First-principles data

Within r2SCAN, a N$_{\mathrm{O}}$-Ga$_{\mathrm{i}}$ pair in beta-gallium(III) oxide is found to have a transition level above valence band (+2/0) of 3.22 eV.
The (100) facet of U$_{3}$Fe$_{4}$Ge$_{4}$ (Immm, No. 71) (U$_{3}$Fe$_{4}$Ge$_{4}$-terminated, with U$_{3}$Fe$_{4}$Ge$_{4}$ beneath) was studied in r2SCAN, where its surface energy equals 1.65 J/m².
Within HSE06, V$_{\mathrm{La}}$ in beta-La$_{2}$WO$_{6}$ (P2$_{1}$2$_{1}$2$_{1}$, No. 19) (site 4a at 0.24 0.05 0.17) (remark: further charges may be stable) is found to have a transition level above valence band (0/-3) of 1.70 eV and a transition level below conduction band (0/-3) of 3.05 eV.
B$_{\mathrm{Si}}$ in Al$_{2}$Si$_{2}$O$_{7}$ (C2/c, No. 15) (in the growth that favours it most) was studied in r2SCAN with HSE06 band edges (remark: further charges may be stable), where its formation energy with Fermi level at valence band top (charge 0) equals 2.58 eV and its formation energy with Fermi level at valence band top (charge -1) equals 4.47 eV.
The (103) facet of SrMg$_{2}$PtAu (I4mm, No. 107) (Mg-terminated, with Au beneath) was studied in r2SCAN, where its work function equals 3.30 eV.
Within HSE06, As migration by the interstitial mechanism in GeO2 (P42/mnm) (rutile, charge +3) is found to have a migration barrier (along [0 1 0]) of 1.83 eV.
N on O's site next to P on Si's site in HfSiO4 (I41/amd) was studied in r2SCAN (remark: N_O–P_Si(+6) may not be converged; N_O–P_Si(+5) may not be converged; the host may rearrange around N_O–P_Si(+6)), where its transition level above valence band (+6/+5) equals -0.58 eV.
Within HSE06, the (110) facet of brownmillerite Sr$_{2}$ScGaO$_{5}$ (terminated by a half layer of Sc, with SrO beneath, from the bulk band edges) is found to have an electron affinity of -0.14 eV.
Within r2SCAN, the (0001) surface of Ti9O2N4 (P-3c1) (ending in half a plane of O over N) is found to have a work function of 4.83 eV.
Within HSE06, the (010) surface of Sc2V3O8 (P-1) (ending in O over O and ScV, from the bulk band edges) is found to have an electron affinity of 2.90 eV.
The (021) facet of CsTmCdTe$_{3}$ (Cmcm, No. 63) (terminated by a half layer of Tm, with Te beneath, from the bulk band edges) was studied in r2SCAN+rVV10 (remark: 4f levels left out), where its electron affinity equals 2.23 eV.
The (130) surface of CaLaCuSe2S (Cmcm) (ending in Cu over CaS, from the bulk band edges) was studied in r2SCAN, where its ionization potential equals 4.39 eV.
The (112) facet of Fe$_{6}$AlGe (P4/mmm, No. 123) (Fe$_{6}$AlGe-terminated, with Fe$_{6}$AlGe beneath) was studied in r2SCAN, where its outer atoms move out from slab middle (Ge) equals 0.26 Å and its outer atoms move out from slab middle (Al) equals 0.23 Å.
The (100) facet of Fe$_{3}$Pt (Fm-3m, No. 225) (terminated by a half layer of Fe, with FePt beneath) was studied in r2SCAN, where its tensile surface stress averaged over directions equals 1.8 N/m.
Within DD-RSH-CAM, Sb on Ge's site in MgGeN2 (Cm) (site 2a at 0.5 0 0.51) (remark: further charges may be stable) is found to have a transition level above valence band (+1/0) of 2.99 eV, a transition level below conduction band (+1/0) of 0.40 eV, a transition level above valence band (0/-1) of 3.22 eV and a transition level below conduction band (0/-1) of 0.18 eV.
Within r2SCAN+rVV10 with HSE06 band edges, Fe$_{\mathrm{Be}}$ in alpha-beryllium iodide (Ibam, No. 72) is found to have an emission width at 300 K (hole capture at charge -1) of 0.42 eV.